Simulation summary

ZnTiWO6 (Cm), -1% uniaxial strain along [100]
functional: PET-OMat-S+D3(BJ) (machine-learned potential)
volume: 11.9 Å³/atom

AgNi2Al (F-43m), at 3 GPa
functional: PBEsol
volume: 12.5 Å³/atom

NaCu3O2 (R-3m), at 10 GPa
functional: PBEsol
volume: 12.9 Å³/atom

ordered Hg₀.₅Zn₀.₅Te (P4̄m2, no. 115), uniaxial strain ε = -4.5% along [001]
functional: PBEsol
volume: 30.9 Å³/atom